Task: estimate the r2SCAN on HSE06 geometries result for Se on the O site in α-quartz SiO2 (charge +1, spin 1/2, about C1 symmetry, nucleus: O with 2 Si at 1.60 to 1.63 Å, 2.96 Å from the atom with the most spin) (remark: in a test radical the isotropic part was over 25% off the all-electron value).
Answer: ¹⁷O isotropic hyperfine coupling constant -6.99 MHz and ¹⁷O axial hyperfine parameter b with A∥ = a + 2b -5.06 MHz

Q: What does r2SCAN give for a Zn atom (bonded to 4 O; 3.81 Å from the defect) at an O vacancy holding two H (charge 0; as two H on metals; the missing O was bonded to 2 In and 2 Zn; nearest metals Zn at 1.9 Å, Zn at 2.3 Å, In at 2.4 Å, In at 2.6 Å and Zn at 2.7 Å) in a-In-Zn-O (cation ratio In:Zn = 1:3) (remark: such values missed their lab check; a learned potential made the glass; includes a lasting rearrangement of the glass)?
A: The ⁶⁷Zn quadrupolar coupling constant C_Q is 25.1 MHz and the ηQ is 0.60.

Task: estimate the HSE06 result for Cl adsorbed on free-standing monolayer 1T-PtSe2 (remark: such sites, shapes and spins missed their lab check).
Answer: height of the Cl atom above the outermost atomic plane (q = 0) 2.09 Å, net Bader charge of Cl in the 0 charge state -0.40 e, total spin magnetization for charge state -1 0.0 μB, shortest Cl–Se bond length, charge state -1 2.96 Å, height of the Cl atom above the outermost atomic plane (q = -1) 2.05 Å and net Bader charge of Cl in the -1 charge state -0.64 e

Task: estimate the transition-state theory on rev-vdW-DF2//r2SCAN+rVV10 result for the reaction C4H9S* → C4H9* + S* at a full inhibitor layer of butanethiol (bound by BuSH → C4H9S* + ½ H2; 5.9 per nm²) on clean Mo(110) surface (1.54 nm² supercell) (remark: r2SCAN+rVV10 missed its lab check on layers' densities and losses; a structure isn't fully relaxed; the loss may only thin the layer; the product can fall back, so it assumes a further step that takes 1 s; the products may lie far above their lowest places).
Answer: log₁₀ of the net reaction rate per surface site (s⁻¹) at 150 °C, side reactions ignored 0.1, log₁₀ of the net reaction rate per surface site (s⁻¹) at 250 °C, side reactions ignored 0.1, log₁₀ of the net reaction rate per surface site (s⁻¹) at 350 °C, side reactions ignored 0.1 and log₁₀ of the net reaction rate per surface site (s⁻¹) at 450 °C, side reactions ignored 0.1

Task: estimate the ωB97M-V//ωB97X-D3(BJ) result for the gas-phase ion-pair formation e⁻ + GaMe(SH) → Ga(SH)⁺ + CH3⁻ + e⁻ (remark: not checked against measurements).
Answer: thermochemical threshold at 0 K 9.95 eV

Q: What does RPBE give for V on Nb(110) in pseudomorphic registry (remark: the same calculation in r2SCAN+rVV10 missed its lab check on wetting)?
A: The per-atom energy of deposited monolayer 1 relative to the unstrained bulk metal (negative if the film wets the substrate) is 0.27 eV, the energy per atom to add ML 2, referenced to strain-free bulk metal is 0.02 eV, the energy per atom to add ML 3, referenced to strain-free bulk metal is 0.11 eV, the change in surface energy on adding the first monolayer, relative to the bulk metal is 0.56 J/m2, the monolayer binding energy per adatom, relative to atoms in vacuum, for the first ML (> 0 if bound) is 4.56 eV and the energy per film atom to move the first monolayer from on top of the substrate to just below its top layer is -0.17 eV.

Q: What does HSE06 on r2SCAN+rVV10 geometries give for oxygen-deficient antipolar Pbca HfO2 with cation fractions of 12.5% Al and 6.25% Ti compensated by vacancies at 3.12% of the oxygen positions (zero pressure, one Hf26Al4Ti2O62 SQS) (remark: not checked against measurements)?
A: The calculated electronic band gap (counting any defect levels) is 4.39 eV.

Q: What does rev-vdW-DF2 give for CH2CHCHCH on Ru(0001)?
A: The closest C(ads)–Ru(surf) contact is 2.04 Å, the closest H(ads)–Ru(surf) contact is 2.01 Å, the length of the longest C-H bond within the adsorbed species is 1.16 Å and the longest C-C bond length in the adsorbate is 1.46 Å.